## F/NH-terminated β-Si₃N₄(0001) (6.0 F/nm², 6.0 NH/nm²), etch step (*N)SiF3 + H2O(g) → *NH + SiF3(OH)(g) (H2O breaking the last Si-N back bond; once the site has reacted with 2 HF), 1.50 nm² supercell
r2SCAN+rVV10 results
length of the new N-H bond in the product: 1.01 Å